Relaxed structures from a DFT study of OH adsorbed on fluorinated monoclinic ZrO2(001), with 7.5 bridging F per nm²

They can include metastable forms and reference structures, such as a clean host or a free molecule. Learned potentials proposed many of the starting structures, and made any amorphous part.

A slab (F16HO57Zr32, net moment 1 μB), relaxed in r2SCAN+rVV10 with the first 28 atoms held:
106
Lattice="10.2553 0 0 0 10.4642 0 0 0 27" pbc="T T F"
F 4.083 1.177 5
F 9.21 1.177 5.001
F 4.082 6.41 5.001
F 9.21 6.41 5
O 4.286 3.775 5.25
O 9.414 3.775 5.249
O 4.287 9.007 5.25
O 9.413 9.007 5.25
F 1.43 0.992 5.605
F 6.557 0.99 5.606
F 1.429 6.222 5.605
F 6.558 6.223 5.606
Zr 3.063 4.962 6.159
Zr 8.192 4.962 6.159
Zr 3.063 10.194 6.159
Zr 8.191 10.194 6.16
Zr 0.015 2.413 6.381
Zr 5.142 2.413 6.381
Zr 0.015 7.645 6.381
Zr 5.143 7.645 6.382
O 1.687 3.578 6.772
O 6.816 3.578 6.772
O 1.687 8.81 6.772
O 6.815 8.811 6.773
O 3.662 1.249 7.48
O 8.789 1.249 7.48
O 3.662 6.481 7.479
O 8.79 6.48 7.48
O 4.071 3.918 7.793
O 9.199 3.919 7.795
O 4.069 9.151 7.799
O 9.202 9.151 7.797
O 0.895 1.597 8.279
O 6.019 1.598 8.277
O 0.892 6.832 8.277
O 6.022 6.83 8.276
Zr 2.494 2.801 8.704
Zr 7.62 2.799 8.7
Zr 2.488 8.037 8.707
Zr 7.622 8.032 8.703
Zr 4.765 0.228 9.135
Zr 9.901 0.226 9.138
Zr 4.766 5.461 9.131
Zr 9.89 5.462 9.132
O 1.282 4.24 9.495
O 6.411 4.24 9.495
O 1.291 9.475 9.51
O 6.415 9.475 9.492
O 3.196 1.333 10.097
O 8.329 1.334 10.087
O 3.195 6.567 10.086
O 8.325 6.566 10.087
O 3.651 3.883 10.381
O 8.776 3.885 10.387
O 3.655 9.12 10.4
O 8.785 9.115 10.389
O 0.436 0.972 10.995
O 5.565 0.97 10.981
O 0.439 6.21 10.979
O 5.558 6.203 10.983
Zr 2.095 5 11.329
Zr 7.207 4.986 11.343
Zr 7.216 10.214 11.341
Zr 2.1 10.227 11.371
Zr 4.352 2.411 11.777
Zr 9.465 2.417 11.764
Zr 4.354 7.66 11.779
Zr 9.49 7.655 11.776
O 0.827 3.62 12.183
O 5.96 3.608 12.189
O 0.855 8.835 12.194
O 5.985 8.82 12.175
O 2.759 1.318 12.724
O 7.889 1.295 12.688
O 2.771 6.538 12.69
O 7.903 6.529 12.688
O 3.191 3.986 12.966
O 8.32 3.964 12.988
O 3.221 9.206 13.014
O 8.336 9.202 12.984
O 5.134 1.662 13.692
O 10.253 1.68 13.706
O 0.015 6.897 13.72
O 5.149 6.878 13.713
Zr 1.673 2.837 14.036
Zr 6.827 2.789 14.095
Zr 1.721 8.023 14.089
Zr 6.844 8.018 14.078
Zr 8.907 0.261 14.325
Zr 3.785 5.489 14.322
Zr 8.899 5.497 14.323
Zr 3.804 0.279 14.411
F 5.441 4.247 14.844
F 0.32 4.274 14.84
F 5.453 9.438 14.806
F 0.318 9.488 14.831
O 7.679 1.436 15.243
O 2.542 6.636 15.244
O 7.676 6.668 15.248
O 2.327 1.361 15.251
F 2.801 3.956 15.439
F 7.915 4.025 15.47
F 2.775 9.219 15.497
F 7.917 9.256 15.465
O 4.213 1.117 16.347
H 3.686 0.761 17.077

A slab (F16HO57Zr32, net moment 1 μB), relaxed in r2SCAN+rVV10 with the first 28 atoms held:
106
Lattice="10.2553 0 0 0 10.4642 0 0 0 27" pbc="T T F"
F 4.083 1.177 5
F 9.21 1.177 5.001
F 4.082 6.41 5.001
F 9.21 6.41 5
O 4.286 3.775 5.25
O 9.414 3.775 5.249
O 4.287 9.007 5.25
O 9.413 9.007 5.25
F 1.43 0.992 5.605
F 6.557 0.99 5.606
F 1.429 6.222 5.605
F 6.558 6.223 5.606
Zr 3.063 4.962 6.159
Zr 8.192 4.962 6.159
Zr 3.063 10.194 6.159
Zr 8.191 10.194 6.16
Zr 0.015 2.413 6.381
Zr 5.142 2.413 6.381
Zr 0.015 7.645 6.381
Zr 5.143 7.645 6.382
O 1.687 3.578 6.772
O 6.816 3.578 6.772
O 1.687 8.81 6.772
O 6.815 8.811 6.773
O 3.662 1.249 7.48
O 8.789 1.249 7.48
O 3.662 6.481 7.479
O 8.79 6.48 7.48
O 4.067 3.92 7.8
O 9.204 3.919 7.798
O 4.073 9.149 7.79
O 9.199 9.151 7.792
O 0.891 1.602 8.275
O 6.023 1.599 8.274
O 0.895 6.83 8.284
O 6.018 6.829 8.279
Zr 2.485 2.809 8.707
Zr 7.623 2.8 8.702
Zr 2.498 8.033 8.705
Zr 7.62 8.029 8.695
Zr 4.769 0.228 9.127
Zr 9.886 0.231 9.127
Zr 4.763 5.46 9.139
Zr 9.909 5.454 9.143
O 1.296 4.247 9.518
O 6.413 4.242 9.492
O 1.282 9.475 9.486
O 6.412 9.472 9.486
O 3.192 1.336 10.083
O 8.324 1.333 10.082
O 3.191 6.563 10.116
O 8.331 6.565 10.087
O 3.657 3.891 10.404
O 8.786 3.881 10.391
O 3.651 9.111 10.369
O 8.772 9.114 10.377
O 0.441 0.982 10.969
O 5.553 0.965 10.98
O 0.435 6.198 11.008
O 5.564 6.196 10.984
Zr 7.212 4.973 11.343
Zr 2.106 10.248 11.304
Zr 7.201 10.214 11.339
Zr 2.112 4.996 11.398
Zr 9.444 7.642 11.746
Zr 4.353 2.434 11.781
Zr 9.494 2.418 11.776
Zr 4.345 7.631 11.788
O 0.877 3.585 12.19
O 5.996 3.571 12.173
O 5.952 8.835 12.182
O 0.806 8.868 12.167
O 2.774 1.309 12.685
O 7.915 1.279 12.675
O 7.887 6.521 12.685
O 2.73 6.558 12.779
O 3.18 9.235 12.935
O 3.255 3.972 13.032
O 8.341 3.966 12.984
O 8.313 9.181 12.979
O 5.149 1.634 13.705
O 0.011 1.667 13.72
O 5.11 6.909 13.674
O 10.243 6.918 13.705
Zr 1.635 8.116 13.968
Zr 1.738 2.773 14.08
Zr 6.843 2.776 14.08
Zr 6.821 8.001 14.088
Zr 3.803 0.241 14.313
Zr 8.893 0.258 14.316
Zr 8.911 5.475 14.322
Zr 3.836 5.512 14.518
F 0.346 4.273 14.783
F 0.343 9.541 14.833
F 5.459 9.475 14.843
O 5.546 4.242 14.902
O 2.544 1.355 15.237
O 7.661 1.404 15.245
O 7.632 6.61 15.232
O 2.097 6.549 15.295
F 2.842 9.063 15.395
F 2.735 3.97 15.495
F 8.021 3.971 15.49
F 7.944 9.213 15.455
H 5.963 4.654 15.675
F 4.407 6.207 16.238

A slab (F16HO57Zr32, net moment 1 μB), relaxed in r2SCAN+rVV10 with the first 28 atoms held:
106
Lattice="10.2553 0 0 0 10.4642 0 0 0 27" pbc="T T F"
F 4.083 1.177 5
F 9.21 1.177 5.001
F 4.082 6.41 5.001
F 9.21 6.41 5
O 4.286 3.775 5.25
O 9.414 3.775 5.249
O 4.287 9.007 5.25
O 9.413 9.007 5.25
F 1.43 0.992 5.605
F 6.557 0.99 5.606
F 1.429 6.222 5.605
F 6.558 6.223 5.606
Zr 3.063 4.962 6.159
Zr 8.192 4.962 6.159
Zr 3.063 10.194 6.159
Zr 8.191 10.194 6.16
Zr 0.015 2.413 6.381
Zr 5.142 2.413 6.381
Zr 0.015 7.645 6.381
Zr 5.143 7.645 6.382
O 1.687 3.578 6.772
O 6.816 3.578 6.772
O 1.687 8.81 6.772
O 6.815 8.811 6.773
O 3.662 1.249 7.48
O 8.789 1.249 7.48
O 3.662 6.481 7.479
O 8.79 6.48 7.48
O 4.071 3.918 7.794
O 9.199 3.919 7.794
O 4.069 9.152 7.798
O 9.201 9.151 7.797
O 0.894 1.598 8.28
O 6.019 1.598 8.277
O 0.891 6.832 8.277
O 6.021 6.83 8.276
Zr 2.495 2.801 8.705
Zr 7.62 2.8 8.699
Zr 2.489 8.036 8.706
Zr 7.622 8.032 8.703
Zr 4.765 0.229 9.135
Zr 9.903 0.225 9.138
Zr 4.766 5.461 9.132
Zr 9.89 5.462 9.131
O 1.283 4.242 9.493
O 6.41 4.24 9.495
O 1.292 9.475 9.509
O 6.414 9.475 9.493
O 3.195 1.333 10.1
O 8.329 1.334 10.086
O 3.193 6.567 10.085
O 8.324 6.566 10.086
O 3.651 3.882 10.384
O 8.775 3.885 10.383
O 3.658 9.12 10.397
O 8.784 9.115 10.39
O 0.436 0.967 10.997
O 5.565 0.971 10.983
O 0.436 6.208 10.98
O 5.557 6.204 10.983
Zr 2.095 5 11.329
Zr 7.207 4.989 11.341
Zr 7.215 10.213 11.341
Zr 2.103 10.224 11.373
Zr 4.351 2.41 11.78
Zr 9.464 2.415 11.758
Zr 4.353 7.663 11.779
Zr 9.49 7.654 11.776
O 0.828 3.614 12.177
O 5.957 3.614 12.191
O 0.858 8.829 12.192
O 5.987 8.817 12.177
O 2.759 1.315 12.728
O 7.886 1.296 12.687
O 2.775 6.538 12.688
O 7.901 6.53 12.688
O 3.184 3.986 12.972
O 8.324 3.967 12.982
O 3.225 9.207 13.008
O 8.336 9.204 12.986
O 5.125 1.671 13.696
O 10.242 1.686 13.702
O 0.013 6.898 13.718
O 5.149 6.876 13.72
Zr 1.663 2.83 14.032
Zr 6.835 2.784 14.081
Zr 1.726 8.019 14.084
Zr 6.84 8.021 14.084
Zr 8.906 0.258 14.328
Zr 3.789 5.484 14.321
Zr 8.901 5.499 14.322
Zr 3.792 0.287 14.432
F 0.339 4.284 14.838
F 0.321 9.488 14.818
F 5.454 9.453 14.809
F 5.439 4.224 14.868
O 2.301 1.35 15.241
O 7.668 1.431 15.24
O 2.53 6.61 15.237
O 7.673 6.664 15.246
F 2.848 3.913 15.456
F 7.923 4.017 15.462
F 2.782 9.2 15.482
F 7.921 9.251 15.468
O 4.153 1.124 16.394
H 4.124 2.088 16.501

A slab (F16HO57Zr32, net moment 1 μB), relaxed in r2SCAN+rVV10 with the first 28 atoms held:
106
Lattice="10.2553 0 0 0 10.4642 0 0 0 27" pbc="T T F"
F 4.083 1.177 5
F 9.21 1.177 5.001
F 4.082 6.41 5.001
F 9.21 6.41 5
O 4.286 3.775 5.25
O 9.414 3.775 5.249
O 4.287 9.007 5.25
O 9.413 9.007 5.25
F 1.43 0.992 5.605
F 6.557 0.99 5.606
F 1.429 6.222 5.605
F 6.558 6.223 5.606
Zr 3.063 4.962 6.159
Zr 8.192 4.962 6.159
Zr 3.063 10.194 6.159
Zr 8.191 10.194 6.16
Zr 0.015 2.413 6.381
Zr 5.142 2.413 6.381
Zr 0.015 7.645 6.381
Zr 5.143 7.645 6.382
O 1.687 3.578 6.772
O 6.816 3.578 6.772
O 1.687 8.81 6.772
O 6.815 8.811 6.773
O 3.662 1.249 7.48
O 8.789 1.249 7.48
O 3.662 6.481 7.479
O 8.79 6.48 7.48
O 4.071 3.919 7.791
O 9.201 3.917 7.791
O 4.076 9.151 7.796
O 9.195 9.152 7.801
O 0.889 1.598 8.278
O 6.025 1.596 8.281
O 0.894 6.832 8.275
O 6.018 6.834 8.275
Zr 2.492 2.798 8.694
Zr 7.625 2.802 8.706
Zr 2.495 8.032 8.702
Zr 7.613 8.04 8.708
Zr 4.784 0.222 9.141
Zr 9.89 0.228 9.138
Zr 4.758 5.463 9.128
Zr 9.895 5.46 9.129
O 1.284 4.242 9.486
O 6.41 4.245 9.485
O 1.289 9.478 9.484
O 6.423 9.474 9.523
O 3.205 1.331 10.085
O 8.319 1.332 10.118
O 3.194 6.564 10.085
O 8.318 6.569 10.085
O 3.641 3.881 10.376
O 8.778 3.878 10.373
O 3.66 9.112 10.387
O 8.785 9.124 10.405
O 0.437 0.963 10.981
O 5.569 0.971 11.001
O 0.421 6.195 10.982
O 5.568 6.217 10.968
Zr 2.07 4.982 11.338
Zr 7.229 5.013 11.308
Zr 2.087 10.205 11.337
Zr 7.241 10.227 11.401
Zr 4.316 2.405 11.743
Zr 9.478 2.397 11.788
Zr 4.367 7.653 11.775
Zr 9.477 7.668 11.783
O 0.828 3.598 12.177
O 5.927 3.64 12.16
O 0.873 8.797 12.157
O 5.992 8.827 12.198
O 2.756 1.284 12.685
O 2.778 6.521 12.682
O 7.896 6.541 12.688
O 7.876 1.324 12.786
O 8.307 3.999 12.94
O 3.188 3.953 12.979
O 3.212 9.193 12.979
O 8.366 9.208 13.028
O 0.005 1.658 13.678
O 5.116 1.663 13.684
O 0.024 6.865 13.704
O 5.146 6.891 13.717
Zr 6.758 2.864 13.96
Zr 1.708 2.772 14.091
Zr 1.72 7.998 14.067
Zr 6.867 8.008 14.082
Zr 3.777 0.24 14.325
Zr 3.768 5.49 14.315
Zr 8.931 5.464 14.309
Zr 8.966 0.303 14.538
F 0.377 4.277 14.819
F 5.45 4.287 14.841
F 0.319 9.411 14.761
F 5.451 9.482 14.816
O 2.558 1.423 15.238
O 7.683 6.596 15.245
O 2.544 6.651 15.245
O 7.209 1.323 15.308
O 8.02 3.767 15.413
F 2.824 4.001 15.466
F 2.782 9.238 15.456
F 7.875 9.214 15.496
F 9.543 0.976 16.246
H 7.871 3.692 16.36
